DFT results

1. amorphous InGaZnO4 of low density (5.53 g/cm³), In atom (bonded to 5 O; 3.95 Å from the defect) at interstitial H (charge +1; as a hydroxyl; nearest metals Zn at 2.5 Å, Ga at 2.7 Å, In at 2.8 Å, Zn at 2.9 Å and Zn at 3.0 Å): r2SCAN (remark: such values missed their lab check, which had only other elements; a learned potential made the glass) ¹¹⁵In NQCC (C_Q) 303 MHz, EFG asymmetry parameter η 0.52